DFT results

compound	symmetry	case	functional	remark	result
one Cu atom adsorbed on a freestanding 1H-MoS2 monolayer bearing one upper-surface V_S, at 4% biaxial tension	-	at the saddle point for penetration through the sheet	r2SCAN+rVV10	the top is a crossing of two electronic states	structural deformation energy of the sheet 2.70 eV
reaction Ru(Cp)* → Ru(cyclo[CCHCHCHCH])* + H* on Ru(0001) precovered with 3.9 O per nm²	-	1.02 nm² surface supercell	harmonic transition-state theory on r2SCAN+rVV10//rev-vdW-DF2	the same calculation in rev-vdW-DF2 missed its lab check on clean surfaces' barriers	log10 kf(200 °C) in s⁻¹ 3.1; log10 kf(300 °C) in s⁻¹ 4.6; log10 kf(400 °C) in s⁻¹ 5.7; log₁₀(k_−1/s⁻¹), reverse step, per site with θ = 1 for each reacting adsorbate, T = 300 °C 9.7
indium gallium oxide (amorphous, 3 In per 1 Ga)	-	O atom (bonded to 3 In; 3.01 Å from the defect) at interstitial H (charge +1; as a hydroxyl; nearest metals In at 2.5 Å, In at 2.6 Å, In at 2.8 Å, In at 2.9 Å and In at 2.9 Å)	LAK on r2SCAN geometries	such values missed their lab check; a learned potential made the glass	C_Q (e²qQ/h) of ¹⁷O 4.83 MHz
alpha-Al2O3	-	C_Al–N_O pair, charge -1, spin 1/2, about C1 symmetry, nucleus: Al with 6 O at 1.75 to 2.13 Å, 3.12 Å from the atom with the most spin	r2SCAN on HSE06 geometries	this charge is never the stable one; the isotropic part lacks core polarization	isotropic ²⁷Al HFCC 20.3 MHz; b(²⁷Al) = (A∥ − A_iso)/2 1.47 MHz
amorphous In-Ga-Zn oxide (In:Ga:Zn = 1:1:2)	-	O atom (neighbours Zn at 2.00 Å (which has 5 O), Zn at 2.05 Å (4 O), In at 2.10 Å (5 O), In at 2.12 Å (5 O); H at 2.23 Å; 2.23 Å from the defect) at interstitial H (charge -1; as H on metal; nearest metals Ga at 1.6 Å, Zn at 1.9 Å, Zn at 2.3 Å, In at 3.0 Å and Zn at 3.2 Å)	r2SCAN	not checked against measurements; a learned potential made the glass; usually not the lowest form at this charge; includes a lasting rearrangement of the glass; without the cell's charged background, about 0.2 eV higher per unit of positive charge; with the core hole its sign may differ	initial-state ΔBE(O 1s) vs. the O mean in the defect-free film 0.07 eV; defect-induced initial-state shift in the O 1s binding energy of the same atom -0.76 eV
interstitial H in amorphous In-Ga-Zn oxide (In:Ga:Zn = 2:3:1)	-	174-atom sample no. 8	r2SCAN + transition-state theory	a learned potential made the glass; the activation energy is too high, to judge by measurements	base-10 logarithm of the defect diffusivity in cm²/s at 300 °C, Fermi energy at the conduction band edge, with trapping at charge -1 -12.2; base-10 logarithm of the defect diffusivity in cm²/s at 400 °C, Fermi energy at the conduction band edge, with trapping at charge -1 -10.6
Ti(CH3CH(CH3)O)(NH) adsorbed on the N/Ti-terminated TiN(100) surface	-	-	rev-vdW-DF2	-	adsorbate C–O bond length 1.42 Å; adsorbate Ti–N bond length 1.85 Å
orthorhombic TiSi	Pnma, orthorhombic	substitutional N (N_Si) in the off-centre configuration	RPBE + defect scattering theory	not checked against measurements; only the initial slope, as a whole at.% may add far less	average residual resistivity per at.% over crystal directions, dilute limit 45.2 μΩ cm per at.%
lone iridium adatom on suspended monolayer 1H-MoS2 with one Mo and three of its coordinating S atoms missing, cut from the upper surface	-	-	RPBE on r2SCAN+rVV10 geometries	the same calculation in r2SCAN+rVV10 missed its lab check	E_ads at the most favorable site, referenced to the isolated atom, positive for binding 7.19 eV; most favourable site energy, adatom on the perfect sheet taken as zero -4.75 eV
t-HfO2 (101) slab in vacuum (P42/nmc, 5 cation layers)	-	orientation given for a 3.6 × 3.6 × 5.2 Å bulk cell, each surface carrying 6 adsorbed H2O per 45 Å²	one-shot HSE06 on r2SCAN+rVV10 orbitals and geometries	not checked against measurements; some molecules are loosely bound and turn easily; sensitive to the arrangement of H	Δ(E_vac − E_VBM) relative to the bare film (bulk VBM, mean of the two faces) -2.03 eV
α-cristobalite SiO2(101) slab with single (Q3) silanols at a coverage of 4.9 nm⁻²	-	Hf atom (in C10H12HfLaO3; bonded to 3 O, and to 2 O of the surface) of the adsorbed product of the step Hf-O-H* + LaCp3 → Hf-O-La(C5H5)2* + CpH (earlier: HfCl4 binds at O-H and loses Cl as HCl, then H2O replaces the grafted group's Cl with OH, releasing HCl (three times)), adsorbed at an areal density of 0.61/nm²	r2SCAN+rVV10	the product may have lower forms	distance from Hf to its nearest bonded O neighbour 1.94 Å; longest Hf–O bond 2.04 Å; smallest r(Hf–O) to a substrate atom 1.94 Å; longest Hf–O(surf) bond length 2.29 Å; height above the topmost non-hydrogen atom of the adsorbate-free surface 1.1 Å
4H-SiC	P63mc, hexagonal	Au_Si, Si_h site, net magnetic moment 1 μB when the charge is -2 and 0 μB when it is -3	HSE06	such barriers missed their lab check, and real ones can be far lower	Eb,n (classical, CC diagram, q = -2 before capture) 0.05 eV; Marcus barrier for electron capture in charge state -2 0.05 eV
monoclinic HfO2, space group P21/c, with La on 6.25% and Nb on 6.25% of cation sites	-	fully relaxed, single Hf28La2Nb2O64 SQS	HSE06	not checked against measurements	calculated Eg (counting any defect levels) 4.61 eV
gas-phase reaction Al(CH3CH(CH3)O)(C2H5)2 → AlH(CH3CH(CH3)O)(C2H5) + C2H4	-	-	RPBE//PBE0-D3(BJ)	the same calculation in ωB97M-V missed its lab check on main-group barriers	transition-state enthalpy relative to reactants at 298 K, one step 138.8 kJ mol⁻¹
InGaZnO4 with an amorphous structure	-	O atom (of a hydroxyl; neighbours Zn at 1.94 Å (which has 4 O), In at 2.15 Å (5 O), In at 2.30 Å (5 O); H at 1.016 Å; 1.02 Å from the defect) at interstitial H (charge +1; as a hydroxyl; nearest metals In at 2.5 Å, Ga at 2.5 Å, Zn at 2.5 Å, In at 2.5 Å and In at 3.0 Å), 1 eV broadening applied, energy calibrant: measured ZnO peak	r2SCAN with half a core hole	such values missed their lab check; a learned potential made the glass	onset energy of the oxygen K-edge NEXAFS spectrum at the 0.25 Mb level 533.42 eV; center of gravity of the O K-edge absorption from 528 to 548 eV 540.30 eV; O K-edge XANES peak energy (peak 1 of 3) 537.0 eV; absorption peak position E_peak at the O K edge (peak 2 of 3) 540.2 eV; E_peak (O K-edge absorption, peak 3 of 3) 542.5 eV
c-Si	-	Pd_Si, charge +1, spin 1/2, about C3v symmetry, nucleus: Si with 3 Si at 2.34 Å and 1 Pd at 2.40 Å, with the most spin	r2SCAN on HSE06 geometries	-	N↑ − N↓ in the atom's Voronoi cell 0.271 electrons